Simulation summary

Crystal  Space group  System  Method  Remark  Result
gas-phase dissociative electron attachment e⁻ + VCpF → VF + Cp⁻  -  -  r2SCAN-D4//ωB97X-D3(BJ)  not checked against measurements  thermochemical threshold at 0 K 2.79 eV
AlI₃ adsorbed on the Al/Cu-terminated (001) surface of η2-CuAl, indexed with b < c < a  -  -  detailed balance with unit sticking on r2SCAN+rVV10//rev-vdW-DF2  the same calculation in rev-vdW-DF2 missed its lab check on binding energies  log10(k_des/s⁻¹) at 200 °C -9.8; log10(k_des/s⁻¹) at 300 °C -5.2; log10(k_des/s⁻¹) at 400 °C -1.9
zincite (zinc oxide)  -  Bᵢ defect, direction-averaged, q = +3, n_def = 1e20 cm⁻³, carrier-phonon scattering not included  HSE06 (partly with r2SCAN force constants) + T-matrix and Boltzmann transport  the same calculation in r2SCAN missed its lab check on dopants that give free carriers; the defect's scattering is probably a little low; rough, as an atom is too loosely held to be harmonic  lattice thermal conductivity κL at 300 K with the defect modeled as a massless force-constant perturbation 18.1 W m-1 K-1
zincblende gallium arsenide  #216  arsenic vacancies, charge state +3  r2SCAN + T-matrix  not checked against measurements; the defect's scattering is probably a little low; a charged defect's resonance can depend on the cell's size; a lower structure may have been missed; this charge state may not be the stable one  lowest frequency of resonant phonon scattering, identified from phase shifts, sharp or broad 3.5 THz
p(2×2) asymmetric-dimer model of clean Si(100)  -  one impact of a neutral 50 eV Ar atom, incident at 30° from the normal, on a line that passes 0.69 Å from Si at the top and 1.27 Å from Si 1.4 Å below the top, slab at 0 K  r2SCAN molecular dynamics  one trajectory, not a mean  kinetic energy of the retained atoms at the end of the 697 fs run 10.19 eV; end-of-run PE gain (after 697 fs) 18.59 eV; dissipated energy E_diss from damping that mimics the surrounding solid (end of run, 697 fs) 20.04 eV
subsurface interstitial O under the Si-terminated MnP-type RhSi(011) surface  -  axes b < a < c, the most weakly bound atom of an adsorbed layer of 5.1 O atoms/nm² (4 per cell), with the others left on the surface, most stable site 2.15 to 4.3 Å deep  rev-vdW-DF2  this method missed its lab check on pure metals; a host atom moved far off its site; reference state: metastable, as a structure with a displaced host atom lies lower  ΔE vs. O(ads) 1.90 eV
bare β-Si₃N₄ (0001) surface  -  C atom (bonded to 3 H and N; one of 4 alike) of intact adsorbed SiMe2(NMe2)2, surface concentration Γ = 0.67 nm⁻²  r2SCAN on r2SCAN+rVV10 geometries  the surface is metastable, as it has a lower form; at best metastable, as a reacted form is lower  ground-state QTAIM charge of C 0.16 e; final-state Bader charge of C, including the core-hole charge -0.84 e; number of electrons gained by the adsorbate on core-hole formation from Bader analysis, which overestimates the charge transfer 0.17; difference between the highest and lowest initial-state C 1s shifts of like atoms 0.65 eV
As_Ga near the interface of Al₂O₃-capped, cation-terminated In₀.₅Ga₀.₅As(001)  -  distance into In₀.₅Ga₀.₅As from interface 1 of 0.6 Å, interface 1 being the upper (001) face of In₀.₅Ga₀.₅As with cation termination, against Al₂O₃, neighbours 2 As + 2 O  TASK  one site in one model; one charge is only metastable; not converged with the cell's size; the same calculation in HSE06 missed its lab check  +2/0 CTL relative to the In₀.₅Ga₀.₅As VBM -0.02 eV; +1/0 CTL relative to the In₀.₅Ga₀.₅As VBM -0.37 eV; 0/-1 CTL relative to the In₀.₅Ga₀.₅As VBM 1.77 eV; 0/-2 CTL relative to the In₀.₅Ga₀.₅As VBM 1.70 eV
HfZrO4  Pc  W on Hf's site next to interstitial H, polar orthorhombic phase, Hf and Zr in alternate (001) planes, charge +1, C1 symmetry, local vibrational mode: the 3rd highest of 3, a bend or wag of H across its bond to O  DFT (r2SCAN)  may lie within the host's longitudinal optical band  harmonic wavenumber shift Δν for ¹⁸O-for-¹⁶O substitution at one oxygen atom 0.97 Å from the defect's hydrogen -2.4 cm⁻¹
reaction Si3H8* → SiH3SiH2SiH2* + H* on Si-terminated PtSi(011) (axes b < a < c) precovered with 3.8 CH3 per nm²  -  cell cross-section 1.58 nm^2  harmonic transition-state theory on RPBE//rev-vdW-DF2  the reactant is unbound in this method, so this means little  log₁₀ of the forward rate constant kf (s⁻¹) at 200 °C 4.3; log₁₀ of the forward rate constant kf (s⁻¹) at 300 °C 5.5; log₁₀ of the forward rate constant kf (s⁻¹) at 400 °C 6.4
bare W(110)  -  Al atom (in C4H10AlO; bonded to O and C, and to 2 W of the surface) of the adsorbed product of the step AlMe2(OiPr) → AlMe(OiPr)* + Me*, coverage 0.88 per nm²  PBEsol ΔSCF on r2SCAN+rVV10 geometries  its lab check passed, but had no case like this; its calibration, in a metal, may not carry over; the product may have lower forms  BE(Al 2p3/2) relative to the Fermi edge with single-line experimental calibration 72.73 eV
OH⁻-mediated scission of the Si–O bond of the SiO₂ cluster model Si(OSiH₃)(OH)₂-OH in water  -  with 3 extra explicit water molecules and 1 M etchant, via an associative route  r2SCAN-D4/SMD//B3LYP-D4  this method missed its lab check  G(reactant complex) − G(separated reactants) at 25 °C -21.9 kJ mol⁻¹; Gibbs free energy of the first transition state (Si-O bond formation) relative to the separated reactants at 25 °C 29.1 kJ mol⁻¹; ΔG(INT) vs. separated reactants (adduct, 25 °C) 5.8 kJ mol⁻¹; free-energy change from the separated reactants to the second transition state (Si–O bond scission accompanied by hydrogen transfer) at 25 °C 34.5 kJ mol⁻¹; G_rel of the product complex (25 °C, reference: infinitely separated reactants) -22.0 kJ mol⁻¹
wurtzite aluminum nitride  #186  W_Al defect, total magnetic moment 0 μB for q = +3 and 1 μB for q = +2  HISS  such barriers missed their lab check, and real ones can be far lower  height of the crossing point above the initial-state minimum in the configuration coordinate diagram, hole capture at q = +2 0.31 eV; non-radiative hole-capture barrier by Marcus theory, starting from charge state +2 0.30 eV
gas-phase abstraction Ir(acac)3 + CH3 → Ir(CH3C(O)CHC(CH2)O)(acac)2 + CH4  -  acac: acetylacetonate  r2SCAN-D4//ωB97X-D3(BJ)  the same calculation in ωB97M-V missed its lab check on activation energies  298 K activation enthalpy for the doublet channel measured from the separated-reactant asymptote 19.6 kJ mol⁻¹
bare hexagonal La₂O₃(0001)  -  etch step *OH + *OH → *O + H2O(g) (H2O forming from OH and a neighbouring OH; once the site has reacted with 2 HBr), supercell cross-section 1.20 nm²  RPBE//r2SCAN+rVV10  not checked against measurements; a higher saddle may lie on the way; includes a rearrangement after desorption; the initial surface may have a lower form  effective activation energy Ea,eff (largest rise from any state to any subsequent state, desorption included) 1.22 eV
rutile TiO2  P42/mnm  Cu on Ti's site, net spin 1 μB at charge -2 and 0 μB at charge -3  DFT (r2SCAN)  depends on the cell's size; such barriers missed their lab check, and real ones can be far lower  electron capture barrier Eb (classical, CCD, initial charge state q = -2) 0.01 eV; activation barrier for capture of an electron at charge -2, Marcus model 0.01 eV